Calculated properties

V_O–N complex near the a-Al2O3/a-InGaZnO4 interface, depth in a-Al2O3 = 2.0 Å, relative to interface 2
functional: HISS
remark: one site in one model; a metastable level in HSE06; the passivant doesn't stay bonded at the defect; includes a wider rearrangement of the stack; an unsure charge correction; its depth differs with its charge; the same calculation in HSE06 missed its lab check
(+4/+3) charge transition level above the VBM of amorphous InGaZnO4: 3.40 eV

N-on-O substitutional defect near the amorphous SiO2/amorphous InGaZnO4 heterointerface, 3.0 Å deep in the a-InGaZnO4 layer measured from interface 1, bonded to 1 Ga, 1 In and 2 Zn
functional: r²SCAN
remark: one site in one model; one charge is only metastable; the glass itself may hold the carrier; includes a wider rearrangement of the stack; not converged with the cell's size; an unsure charge correction; the same calculation in HSE06 missed its lab check
(+5/+4) charge transition level above the VBM of amorphous InGaZnO4: 2.32 eV